hexagonal Ni-Au-Hg compound Ni6AuHg (P-6m2) | DFT-PBEsol | energy of formation: 0.12 eV per atom
rhombohedral Na2HCl (R-3m), (0001) in-plane biaxial strain of +3% | PET-MAD-S 1.6 (machine-learned potential) | energy relative to the unstrained cell: 5.172 meV/atom | mean in-plane stress, positive in tension: 1.415 GPa
trigonal titanium molybdenum platinum sulfide (TiMo2PtS8) (P3m1) | DFT-PBEsol (remark: doubtful) | density of states within about 0.4 eV of the Fermi level: 0.330 states/eV per atom
antimony selenide (Sb2Se3), free-standing 2D crystal | r2SCAN+D3(BJ) | computed smallest direct gap: 1.020 eV
hexagonal magnesium zinc silicide (MgZnSi) (P-6m2) | PET-MAD-S 1.6 (machine-learned potential) (remark: doubtful: it relaxed to a cell whose proportions differ from the given one's by over 8%) | shear modulus (Hill average): 18.16 GPa | Young's modulus (Hill average): 49.25 GPa | elastic constant C11: 149.8 GPa | elastic constant C12: 57.58 GPa | elastic constant C13: 22.80 GPa | elastic constant C33: 64.56 GPa
trigonal ordered W0.5Mo0.5Se1.5Te0.5 (P3m1), -0.75% strain applied along the [1-100] axis | PBE+D3(BJ) | mean transverse strain: 0.132 %
tetragonal Y3Si6N11 (P4bm), (001) in-plane biaxial strain of +0.5% | DFT-PBEsol | volume: 11.9 Å³ per atom
monoclinic ordered GeS0.5Se0.5 (P21/m), -2.4% strain applied along the [100] axis | DFT-PBE | mean electron mass: 0.24 electron masses
trigonal ordered Hg0.5Zn0.5Se (P3m1), P = 0.5 GPa | PET-MAD-S 1.6 (machine-learned potential) | volume: 25.9 Å³ per atom
monoclinic ordered MoSe0.75S1.25 (Cm), -3.6% biaxial strain in (100), no Poisson relaxation | PBE+D3(BJ) | computed band gap: 0.75 eV
hexagonal strontium silver arsenide (SrAgAs) (P63/mmc) | DFT-r2SCAN (remark: doubtful: so small a gap may close between the k-points) | computed band gap: 0.08 eV
orthorhombic ordered Ge0.5Si0.5O2 (Cmmm), lattice fixed to that of TiSiO4 | GW (G₀W₀@PBE) | computed band gap: 4.35 eV